Sc2AlGe2 in Immm by r²SCAN -> scandium 3d density of states at the Fermi energy per eV per scandium atom 0.79, aluminum 3p density of states at the Fermi energy per eV per aluminum atom 0.17, germanium 4s density of states at the Fermi energy per eV per germanium atom 0.024, germanium 4p density of states at the Fermi energy per eV per germanium atom 0.18
orthorhombic BaFeN$_2$ in Cmce by r²SCAN -> electron density-of-states effective mass 4.4 mₑ, effective DOS N$_c$ (T = 300 K) 2.3e+20 cm⁻³, energy difference from the first conduction band to the next with the same spin 0.06 eV, m$_h$* 2.5 mₑ, DOS effective mass m*$_{DOS}$ (holes) 6.6 mₑ, hole effective density of states (Nv) at 300 K 4.2e+20 cm⁻³
rhombohedral ordered CdTe$_{0.5}$Se$_{0.5}$ in R3m by r²SCAN+rVV10 -> electric field gradient V$_{zz}$ at Te 6.33 ×10²¹ V/m², EFG asymmetry parameter η at the Te site 0.00, electric field gradient V$_{zz}$ at Se -3.39 ×10²¹ V/m², EFG asymmetry parameter η at the Se site 0.00
tetragonal Pt$_{15}$CuZn$_4$ in P4/mmm by r²SCAN -> calculated bandgap 0.0 eV
orthorhombic Sc$_5$Co$_2$In$_4$ in Pbam by r²SCAN -> ΔE$_f$ -0.5 eV per atom
hexagonal Bi$_2$Ge$_3$O$_9$ in P6$_3$/m by r²SCAN -> bulk modulus B 50 GPa
RbTbZnTe3 in Cmcm by r²SCAN+rVV10 -> hole effective mass along a 0.18 mₑ, m$_h$* along c 1.6 mₑ, hole effective mass along b 1.9 mₑ
Nb6MoRh in Pm-3 by r²SCAN -> CIELAB lightness 85, a* value 0.00, CIELAB b* 3, C* (CIELAB color) 3
orthorhombic SrSnO$_3$ in Cmcm by r²SCAN -> C$_{11}$ 330 GPa, C$_{12}$ 62.8 GPa, C$_{13}$ 52.2 GPa, C$_{22}$ 209 GPa, C$_{23}$ 118 GPa, C$_{33}$ 294 GPa
tetragonal BeZnSn$_2$As$_4$ in I$\bar{4}$ by r²SCAN -> ⟨V$_{Bader}$⟩(Be) 2.8 Å³, ⟨V$_{Bader}$⟩(Zn) 15.8 Å³, ⟨V$_{Bader}$⟩(Sn) 24.4 Å³, ⟨V$_{Bader}$⟩(As) 30.6 Å³
BaAgMgF6 in C2/m by r²SCAN -> electron effective mass m* 19.00 mₑ
orthorhombic ordered Ba$_{0.5}$Ca$_{0.5}$ in Pmma by r²SCAN -> NN Ba–Ca separation 4.17 angstrom
orthorhombic Na$_2$YWO$_4$(PO$_4$) in Ibca by r²SCAN -> electric field gradient V$_{zz}$ at Na -1.62 ×10²¹ V/m², EFG asymmetry parameter η at the Na site 0.46, Na NQCC (absolute value) 4.08 MHz, highest NQR transition frequency for Na 2.11 MHz, electric field gradient V$_{zz}$ at Y -2.73 ×10²¹ V/m², EFG asymmetry parameter η at the Y site 0.58
monoclinic Ce$_2$UTaN$_6$ in P2$_1$/c by r²SCAN -> mean atoms-in-molecules (AIM) charge on Ce 2.05 e, mean atoms-in-molecules (AIM) charge on U 2.52 e, mean atoms-in-molecules (AIM) charge on Ta 2.64 e, mean atoms-in-molecules (AIM) charge on N -1.54 e
tetragonal VMo$_4$Si$_3$ in I4/mcm by r²SCAN -> d$_{NN}$(Si–Si) 2.40 angstrom, d$_{NN}$(V–V) 2.40 angstrom, NN V–Si separation 2.51 angstrom, NN Mo–Si separation 2.55 angstrom
tetragonal FeRh$_5$Pd$_2$ in I4/mmm by r²SCAN -> DOS at the Fermi level 1.01 per eV per atom
orthorhombic HoScO$_3$ in Pnma by r²SCAN shifted to the HSE06 gap -> refractive index n (λ → ∞) 1.99, optical permittivity ε$_{opt}$ 3.96, real refractive index (589 nm) 2.02, birefringence Δn at long wavelengths 0.050, birefringence at 589 nm 0.053, Abbe number 46
Ba3Ru(CN)3 in P63/m by r²SCAN -> atomic volume 22 A^3/atom
rhombohedral Ba$_3$(BO$_3$)$_2$ in R$\bar{3}$c by r²SCAN -> in-plane (ab) electron effective mass 0.62 mₑ, c-axis electron effective mass 0.37 mₑ
cubic CaRh$_2$Sn in Fm$\bar{3}$m by r²SCAN -> DOS at the Fermi level (SOC included) 0.28 per eV per atom
LaPtAl in Pbcm by r²SCAN -> absorption cross section per particle volume (C$_{abs}$/V) for a small sphere immersed in water, 400 to 700 nm 18 μm²/μm³, absorption cross section per particle volume (C$_{abs}$/V) for a small sphere immersed in water, 700 to 1350 nm 5.0 μm²/μm³
ThRh2Si2 in I4/mmm by r²SCAN -> absorption cross section per particle volume (C$_{abs}$/V) for a small sphere immersed in water, 400 to 700 nm 17 μm²/μm³, absorption cross section per particle volume (C$_{abs}$/V) for a small sphere immersed in water, 700 to 1350 nm 6.1 μm²/μm³
rhombohedral Mg$_2$Co$_3$Ni in R$\bar{3}$m by r²SCAN -> magnetization 0.77 T, DOS spin polarization at E$_F$ -56 %
monoclinic Ca$_2$NiZn$_2$ in C2/m by r²SCAN (remark: metallic, and in good metals electrons carry most of the heat) -> Pugh ratio (K/G) 2.52, longitudinal sound velocity v$_L$ 4.11 km s⁻¹, shear wave velocity 2.09 km s⁻¹, Debye sound velocity v$_D$ 2.34 km s⁻¹, θ$_{Debye}$ 250 K, κ$_L$,min 0.59 W m-1 K-1
YAgS2 in P2/m by r²SCAN shifted to the HSE06 gap -> E$_{onset}$ (direct absorption, α = 1/μm) 3.16 eV, calculated offset of the absorption onset above the band gap 0.17 eV, E$_{onset}$ (direct absorption, α = 10/μm) 3.62 eV, linear absorption coefficient (direct transitions, 589 nm) 0.00 per μm, η$_{max}$ of an ideal 0.5 μm thick solar cell (direct transitions only) 3.4 %
tetragonal Cs$_2$CdPdF$_6$ in I4/mmm by r²SCAN -> in-plane (ab) hole effective mass 7.1 mₑ, m$_h$* along c 1.8 mₑ
hexagonal Pd$_2$TiIn in P6$_3$/mmc by r²SCAN -> atomic volume 17 A^3/atom
Sc3PtAu2 in P4/mmm by r²SCAN -> imaginary part of the interband dielectric function at 3 eV 5.0, imaginary part of the interband dielectric function at 5 eV 11
tetragonal InSn$_2$Te$_4$ in I$\bar{4}$2d by r²SCAN+rVV10 -> electric field gradient V$_{zz}$ at Te -23.0 ×10²¹ V/m², EFG asymmetry parameter η at the Te site 0.56
orthorhombic Cu$_5$Al$_2$ in Cccm by r²SCAN -> unscreened Drude plasma energy 7.83 eV, lowest of the three principal unscreened plasma energies 7.20 eV, lowest plasmon energy 15.45 eV, localized surface plasmon resonance quality factor −ε$_1$/ε$_2$ at 633 nm 1.6, solar absorptance of an opaque sample 20 %, T$_{vis}$ of a 10 nm film 42 %
tetragonal SrAu$_5$Si$_2$Bi in P4/mmm by r²SCAN -> unscreened Drude plasma energy 4.80 eV, lowest of the three principal unscreened plasma energies 4.01 eV, lowest plasmon energy 10.99 eV, solar absorptance of an opaque sample 40 %, T$_{vis}$ of a 10 nm film 17 %, width of the hyperbolic region 0.00 eV
Hf4InN in P2/m by r²SCAN -> 2p-projected electron count per N site in the occupied bands 4.1, E$_F$-referenced center of mass of the occupied N 2p partial DOS -5.32 eV